DFT results

[transition-state theory on RPBE//r2SCAN+rVV10] hydroxylated α-quartz SiO2(0001) with 9.7 geminal silanols per nm², etch step (*O)2Si(OH)2 + HF(g) + H2O(g) → (*O)2SiF(OH) + H2O(g) + H2O(g) (HF replacing OH, with H2O as the proton's relay), 1.44 nm² cell (remark: r2SCAN+rVV10 missed its lab check on barriers; the products lie above the transition state): log10 k (k in s⁻¹) at 25 °C, starting from the adsorbed state = -8.0, log10 k (k in s⁻¹) at 250 °C, starting from the adsorbed state = 0.1, log10 k (k in s⁻¹) at 600 °C, starting from the adsorbed state = 4.3
[transition-state theory on rev-vdW-DF2//r2SCAN+rVV10] (110) face of silicon capped with hydrogen atoms, reaction GeH2(g) + H* → GeH3* (insertion in a surface bond) at a surface Si atom, 1.25 nm² cell (remark: not checked against measurements): log10 k (s⁻¹) for barrier crossing from the adsorbed state, 400 °C = 11.1, log10 k (s⁻¹) for barrier crossing from the adsorbed state, 600 °C = 11.5, log10 k (s⁻¹) for barrier crossing from the adsorbed state, 800 °C = 11.8, log10 k (s⁻¹) for barrier crossing from the adsorbed state, 1000 °C = 12.0